According to r²SCAN+rVV10, trigonal Cu2S2Sr (P-3m1, #164) has a mean atomic volume of 18.3 Å3/atom.